Calculated properties

Calculations on one H atom captured in an O vacancy in a-InGaZnO_x (In:Ga:Zn = 3:1:1) with HISS (remark: a learned potential made the glass; not checked against measurements; leaves out sites that trap nothing; some of its traps are shallow in r2SCAN, and may ionise in a larger cell) yield a transition energy E(+1/-1), standard deviation over sites of 0.38 eV and a SD of the (+1/-1) CTL over sites, with any downhill hop taken in both charge states of 0.34 eV.
With r²SCAN on r²SCAN+rVV10 geometries, we obtain for an O atom (in C4H10AlO; bonded to C and Al, and to Si of the surface) of reacted AlMe2(OiPr) (split into C4H10AlO (on Si) and CH3 (on Si)) on bare Si(100) in the p(2×2) buckled-dimer reconstruction (adsorbed at an areal density of 0.85/nm²) (remark: other products may be lower) an initial-state Bader charge of O (no core hole) of -1.49 e, an atoms-in-molecules (AIM) charge on O with the core vacancy present and its charge counted of -0.90 e and an extra electrons in the adsorbate's Bader volumes with the core hole relative to the ground state (overestimate of charge transfer) of 0.28.
With r²SCAN+rVV10, we obtain for a Cl atom (in Cl4Mo; bonded to Mo, and to Ru of the surface; one of 3 alike) of reacted MoCl5 (split into Cl4Mo (on Ru) and Cl (on Ru)) on Ru(0001), with a quarter layer of O in hcp hollows (2×2) (coverage 0.99 per nm²) (remark: other products may be lower) a r(Cl-Mo) of 2.42 Å, a length of the Cl-Ru bond to the substrate of 2.43 Å and a height relative to the topmost heavy atom of the surface before adsorption of 1.2 Å.
Calculations on an O atom (bonded to 2 In and 1 Zn; to 2 In, 1 Ga and 1 Zn without the defect; 2.72 Å from the defect) at an O vacancy (charge +2; the missing O was bonded to 1 In, 1 Ga and 1 Zn; nearest metals Ga at 2.1 Å, In at 2.4 Å, Zn at 2.4 Å, Zn at 2.8 Å and In at 3.2 Å) in amorphous InGaZnO4 of low density (5.24 g/cm³) with r2SCAN (remark: such values missed their lab check; a learned potential made the glass) yield a ¹⁷O quadrupolar coupling constant C_Q of 5.89 MHz and a η (EFG) of 0.31.